{"compound": "InB₄N₄P", "space_group": "R3m, No. 160", "system": "neutral V_P center, pure-element reservoirs, 40-atom supercell", "method": "WC", "remark": "doubtful: it includes the strain energy of another functional's geometry", "formation enthalpy [eV]": 2.53}
{"compound": "Y₆Si₂SbTe₃", "space_group": "P1̄, No. 2", "system": "neutral V_Te center (site 2 of 2), pure-element reservoirs, 36-atom supercell", "method": "DFT-PBEsol", "formation enthalpy [eV]": 3.91}
{"compound": "WTaSe₃Te", "space_group": "Imm2, No. 44", "system": "neutral Se_Te center, pure-element reservoirs, 24-atom supercell", "method": "MACE-MPA-0 (machine-learned potential)", "remark": "doubtful: it includes the strain energy of another functional's geometry", "formation enthalpy [eV]": -0.67}
{"compound": "ordered Ba₀.₅Sr₀.₅Al₂O₄", "space_group": "Imm2, No. 44", "system": "neutral Hᵢ center, pure-element reservoirs, 28-atom supercell", "method": "TM", "remark": "doubtful: it includes the strain energy of another functional's geometry", "formation enthalpy [eV]": 2.79}
{"compound": "VYN₂", "space_group": "P6₃/mmc, No. 194", "system": "neutral Vac_Y center, pure-element reservoirs, 32-atom supercell", "method": "DFT-HSE06", "remark": "doubtful: it includes the strain energy of another functional's geometry", "formation enthalpy [eV]": 5.05}
{"compound": "Pt₂CaB₂C", "space_group": "I4/mmm, No. 139", "system": "neutral V_B center, pure-element reservoirs, 30-atom supercell", "method": "DFT-HSE06", "remark": "doubtful: it includes the strain energy of another functional's geometry", "formation enthalpy [eV]": 3.07}
{"compound": "Zn₅Ag₂Ni", "space_group": "I4/mmm, No. 139", "system": "neutral V_Ni center, pure-element reservoirs, 32-atom supercell", "method": "r²SCAN+rVV10", "formation enthalpy [eV]": 0.90}
{"compound": "La₈As₃Se₅", "space_group": "R3̄m, No. 166", "system": "neutral V_Se center (site 1 of 3), pure-element reservoirs, 32-atom supercell", "method": "r²SCAN+SOC", "remark": "doubtful: it includes the strain energy of another functional's geometry", "formation enthalpy [eV]": 5.16}